Computed values

crystal  space group  functional  ΔE_f [eV atom⁻¹]
Y2C  No. 164  DFT-PBEsol  -0.31